Within r2SCAN meta-GGA, SrNi2As2O8 [R-3, no. 148] is found to have a lattice constant a of 4.924 Å and a unit-cell parameter c of 22.36 Å.

Within r2SCAN meta-GGA, substitutional N on the C site in BaCF [C2/m, no. 12] (sublattice concentration 1/8) is found to have a lattice constant a of 7.722 Å, a cell length b of 4.364 Å, a unit-cell parameter c of 7.565 Å, an average distance from the impurity site to its closest neighbour of 1.194 Å and a lattice volume change on a per-atom basis of -1.642 %.

Substitutional Zn on the Hg site (site 2 of 2) in Hg2SiTe4 [I-4, no. 82] (sublattice concentration 1/10) was studied in r2SCAN meta-GGA, where its lattice constant a equals 6.129 Å, its unit-cell parameter c equals 12.18 Å, its average distance from the dopant site to its 4 nearest neighbors equals 2.677 Å and its lattice volume change on a per-atom basis equals -1.053 %.

Within DFT (PBEsol), substitutional As on the Ge site (site 1 of 7) in Ge7Si6C3 [R3m, no. 160] (doped with 14.3% arsenic) is found to have a lattice constant a of 3.473 Å, a unit-cell parameter c of 80.99 Å, an average distance from the dopant site to its 4 nearest neighbors of 2.608 Å and a lattice volume change on a per-atom basis of 1.996 %.